Formula, Space group, Theory, Calculated band gap [eV], experiment
HfO2, C2/m, DFT-r2SCAN, 5.48, HfO2 (phase not stated): band gap = 5.65 eV (300 K)
KInSe, P6_3mc, DFT-HSE06, 1.88, -
Ca2AgN, R-3m, DFT-HSE06, 0.00, -
RaCN2, R-3m, DFT-HSE06, 3.61, -
Sr12Ca4BiAs3Te10, R3m, r2SCAN+rVV10, 1.33, -
BaCd4Al12Se9S12, Cm, G0W0 with spin-orbit coupling, 3.27, -
Sr2[B(OH)4](PO4), I-4, DFT-HSE06, 7.51, -
Sn2Te2Se, R-3m, DFT-r2SCAN, 0.00, -
Cs6Cu12ScTi2Mo2ReTe8Se12S4, C2, DFT-HSE06, 0.74, -
K3Na3Be4Zn2P6, C2/m, DFT-HSE06, 1.97, -
Bi2GaZrVO9, Cm, DFT-HSE06, 2.72, -
AgZnAlTe3, Cm, DFT-HSE06, 1.57, -
Cu2CdO4, I41/a, DFT-HSE06, 1.76, -
SiTe2, P21/c, DD-RSH-CAM with r2SCAN's spin-orbit coupling, 1.85, -
Ta6In3C4, P-3m1, DFT-r2SCAN, 0.00, -
Lu8Hf3Se18, C2/m, r2SCAN+D4, 1.35, -
CaGa2O4, Cmcm, G0W0 with spin-orbit coupling, 4.97, -
RhSi, P6_3/mmc, DFT-HSE06, 0.00, -
C3H3O3N3, C2/c, DFT-HSE06, 6.55, -
KBaCuSnSe4, I222, DFT-HSE06, 1.95, -
chalcopyrite LiInS2, I-42d, evGW0, 4.08, LiInS2 (Pna21): band gap = 3.54 eV (single crystal)
KZnBe3AsTe3, P3m1, DFT-r2SCAN, 1.78, -
PbSc16Si15O56, R-3m, DFT-HSE06, 5.16, -
SrRhAl2, Cmcm, DFT-r2SCAN, 0.00, -
Ba3SnS5, Pnma, DFT-HSE06, 3.06, -
Li4Cu2SbAsS8, P-4, DFT-r2SCAN, 1.40, -
Mg9Hg8Br18, P-3m1, DFT-r2SCAN, 2.82, -
LiGa2AsS2, I-4m2, G0W0 with spin-orbit coupling, 2.41, -
Zr3PS4, P63/mmc, DFT-r2SCAN, 0.00, -
TlMg3Zn8Te12, P1, HSEsol, 0.85, -
Ag12PbMg5Ge6Se24, C2, HSEsol, 1.20, -
AcHf2N3, P-3m1, DFT-PBEsol, 0.00, -